Simulation summary

At the r2SCAN+U level, Cs3NiO2(CO3) in P-1 shows a formation energy of -1.6 eV per atom.
At the r2SCAN+D4 level, H2 I2 P1 in C2 shows a volume of 26 Å³ per atom.